compound, space group, method, volume [Å³/atom]
NiPd2Cu3, "P-1, #2", r2SCAN, 13